Simulation summary

[HSE06] Si-I, vacancy, charge +1, spin 1/2, about D2d symmetry, nucleus: Si with 3 Si at 2.34 to 2.40 Å, with the most spin, mean of 4 alike (remark: the ground state is unsure; may not be the lowest state of this charge; not fully relaxed; not the lowest state that a search found; the isotropic part lacks core polarization): principal ²⁹Si hyperfine value (smallest in size) = -95.1 MHz, principal ²⁹Si hyperfine value (middle in size) = -97.1 MHz, principal ²⁹Si hyperfine value (largest in size) = -147 MHz
[HSE06] β-Si3N4 (P63/m), Si on N's site next to interstitial H, charge -1, spin 1/2, on the N site with 3 Si at a mean 1.74 Å, about C1 symmetry, nucleus: Si with 4 N at 1.70 to 1.74 Å, 4.05 Å from the atom with the most spin (remark: this charge is never the stable one; the isotropic part lacks core polarization): principal ²⁹Si hyperfine value (smallest in size) = -16.5 MHz, principal ²⁹Si hyperfine value (middle in size) = -16.9 MHz, principal ²⁹Si hyperfine value (largest in size) = -19.1 MHz